DFT results

the (110) Mg3Zn2O5 surface (I4/mmm) (8.5-Å-thick slab) was studied in B3LYP, where its computed band gap equals 4.13 eV. the (11-20) CuBi surface (P63/mmc) (8.7-Å-thick slab) was studied in PBE+D3, where its computed band gap equals 0.00 eV. Experimentally, bulk CuBi (NiAs type, P63/mmc) has a band gap of 0 eV (a metal, no gap). Cd3ZnSe2Te2 (Cmm2) was studied in HSE06@PBE, where its computed band gap equals 1.33 eV. Within LDA (VWN), a two-dimensional crystal of BiSbTe3 (R-3m) (2L) is found to have a computed band gap of 0.51 eV. the (10-10) wurtzite boron nitride surface (6.6-Å-thick slab) was studied in DFT-PBE, where its computed band gap equals 4.41 eV. Measurements on bulk BN (phase not stated) find a band gap of 6.0 eV (indirect). A (001)-cut slab of AuGa (film thickness ~10 Å) was studied in DFT-PBE, where its computed band gap equals 0.00 eV. The (100) surface of Sc5InN6 (C2/m) (6.8 Å film) was studied in DFT-HSE06, where its computed band gap equals 1.93 eV. the (010) Ge2N2O surface (Cc) (5.4-Å-thick slab) was studied in HSE06@PBE, where its computed band gap equals 3.91 eV.